At the r2SCAN level, tetragonal La₂Sc₂Sn₂O [I4/mmm] shows an absolute value of the nuclear quadrupole coupling constant of oxygen of 0.521 MHz and a highest NQR transition frequency for O of 0.156 MHz.
At the r2SCAN+U level, monoclinic MgMn₂Ge₄O₁₂ [C2] shows an electron effective mass for density of states calculations of 1.6 m_0, a 300 K effective density of conduction-band states N_C of 5e+19 per cm³, an E(next same-spin CB) − E(lowest CB) of 0.38 eV, an energy of the opposite-spin conduction band minimum above the CBM of 1.90 eV, an effective mass (holes) of 6.1 m_0 and a density-of-states mass m_d* for holes of 6.2 m_0.
According to r2SCAN, monoclinic Ca₃La₂Ru₂ [C2/m] has an average QTAIM atomic volume of Ca of 20.8 Å^3, an average QTAIM atomic volume of La of 33.1 Å^3 and an average QTAIM atomic volume of Ru of 41.0 Å^3.
According to r2SCAN, tetragonal Ca₅Hg₃ [I4/mcm] has a 450 nm reflectance of 73 %, a 550 nm reflectance of 72 %, a 633 nm reflectance of 71 % and a 650 nm reflectance of 70 %.
At the r2SCAN level, trigonal CuIrTeO₆ [P3̄1c] shows a d ln μ/d ln V of the magnetic moment μ of 0.02 and a bulk modulus of 121 GPa.
At the r2SCAN level, IrGa [P213] shows an electronic DOS at the Fermi energy of 0.32 per eV per atom.
According to r2SCAN, Mg3Ir3Zn2B [P-62m] has an ε″ (interband, 3 eV) of 17 and an ε″ (interband, 5 eV) of 7.7.
At the r2SCAN level, Pd4Au2Sn [P1] shows a cell volume per atom of 16.4 Å³/atom.
At the r2SCAN+rVV10 level, FrRb2H3 [P-3m1] shows a n(Rb 4p) per atom summed over filled states of 6.0, a rubidium 4p band centre (filled states only, valence band top at zero) of -10.71 eV, a n(H 1s) per atom summed over filled states of 1.6 and a hydrogen 1s band centre (filled states only, valence band top at zero) of -0.68 eV.
At the r2SCAN level, Y6C2Te3Se [C2/m] shows an average QTAIM atomic volume of Y of 15.8 Å^3, an average QTAIM atomic volume of C of 23.2 Å^3, an average QTAIM atomic volume of Te of 38.1 Å^3 and an average QTAIM atomic volume of Se of 30.8 Å^3.
According to r2SCAN, monoclinic NbNiB [C2/m] has a 450 nm reflectance of 51 %, a 550 nm reflectance of 50 %, a 633 nm reflectance of 51 % and a 650 nm reflectance of 52 %.
At the r2SCAN+U shifted to the HSE06 gap level, tetragonal KMoO(PO₄)Cl [P4/nmm] shows a direct-transition absorption onset at α = 1 × 10⁴ cm⁻¹ of 2.95 eV, a calculated onset energy in excess of the band gap E_g of 0.09 eV, a direct-transition absorption onset at α = 10 × 10⁴ cm⁻¹ of 4.59 eV, a coefficient of direct absorption for 589 nm light of 0.00 per μm and a maximum theoretical PV efficiency for a 0.5-micrometer-thick absorber (direct absorption only) of 3.0 %.
At the r2SCAN+rVV10 level, triclinic C₁₅H₁₅NO₄ [P1̄] shows a n(C 2p) per atom summed over filled states of 2.7, a carbon 2p band centre (filled states only, valence band top at zero) of -5.82 eV, a n(H 1s) per atom summed over filled states of 0.7, a hydrogen 1s band centre (filled states only, valence band top at zero) of -6.48 eV, a n(O 2p) per atom summed over filled states of 4.4 and an oxygen 2p band centre (filled states only, valence band top at zero) of -4.98 eV.
At the r2SCAN+rVV10 level, BaSnTe2F [P4/nmm] shows a V_zz(F) of 0.19 ×10²¹ V/m² and a F quadrupolar asymmetry parameter η_Q of 0.00.
According to r2SCAN+U shifted to the HSE06 gap, monoclinic KCeVWO₆ [Cm] has a calculated onset energy in excess of the band gap E_g of 0.36 eV, a direct-transition absorption onset at α = 10 × 10⁴ cm⁻¹ of 1.64 eV, a coefficient of direct absorption for 589 nm light of 61 per μm and a maximum theoretical PV efficiency for a 0.5-micrometer-thick absorber (direct absorption only) of 22.6 %.
At the r2SCAN level, HfGa2 [Imma] shows a D(E_F) with spin-orbit interaction of 0.17 per eV per atom.